amorphous InGaZnO4 (cooled at 270 K/ps), O atom (bonded to 1 In, 1 Ga and 2 Zn; 3.02 Å from the defect) at interstitial H (charge +1; as a hydroxyl; nearest metals Zn at 2.5 Å, Zn at 2.5 Å, In at 2.7 Å, Ga at 3.0 Å and Ga at 3.0 Å)
functional: r2SCAN
remark: not checked against measurements; a learned potential made the glass; without the cell's charged background, about 0.2 eV higher per unit of positive charge; with the core hole its sign may differ
ΔEB(O 1s, initial state) with respect to the pristine-film O average: 0.18 eV
initial-state ΔBE(O 1s) vs. the same atom without the defect: 0.13 eV